crystal & symmetry & system & method & typical nearest-neighbour Mo–Mo separation [Å] & typical shortest Mo–Ta distance for each Mo atom [Å] & typical nearest-neighbour Ta–Ta separation [Å] \\
\hline
cubic Ta & No. 229 & randomly placed Mo atoms on Ta sites, N_defects/N_sites = 3.0/100 & DFT (PBEsol) & 4.69 & 2.77 & 2.82 \\